* Pt₂GeSi(010) slab in #11, 7.3 Å film: RPBE work function 4.63 eV
* RuCoAl2 in Fm-3m, (110) surface, 8.2 Å film: LDA near-Fermi-level density of states (DOS, window half-width ≈ 0.2 eV) 0.907 states/eV per atom
* As₂S₃ (arsenic trisulfide) in #2, two-dimensional structure, 2 layers: LDA ionization potential 5.43 eV
* HfTiO4 in P-421m, neutral Ti-on-Hf antisite, 24-atom cell: PBEsol average nearest-neighbor outward relaxation at the defect site -0.082 Å, max. displacement of host atoms 0.110 Å